Simulation summary

| compound | symmetry | system | theory | remark | result |
|---|---|---|---|---|---|
| Al3Zn | Pm-3m | (111) surface, 13.9 Å film | DFT (LDA) | - | work function 4.30 eV |
| NbW₃ | Cmmm | - | DFT-PBEsol | - | bulk modulus 285 GPa |
| zinc germanium nitride (112̄0) | R3m | 4.8 Å film | DFT-PBE | - | ionization energy 5.59 eV |
| NaSrP | P-62m | (10-10) surface, 6.7 Å film | DFT-PBEsol | - | calculated band gap 0.37 eV |
| ordered AlP₀.₂₅As₀.₇₅ | Pmm2 | - | DFT-PBE | doubtful | hole mass (harmonic mean over directions) 0.259 m_e |
| Ga6AsP2Sb3 | P31m | - | r2SCAN+rVV10 | - | density of states within about 0.4 eV of the Fermi level 0.040 states/eV per atom |
| CCrMoN (112̄0) | P3m1 | 7.0 Å film | PET-OMat-S (machine-learned potential) | - | surface energy 2.12 J/m2 |
| nickel disilicide | Immm | zinc substitutional on silicon, under +2% of biaxial strain in the (110) plane, 1 in 16 | DFT (LDA) | - | density of states within about 0.4 eV of the Fermi level 0.265 states/eV per atom |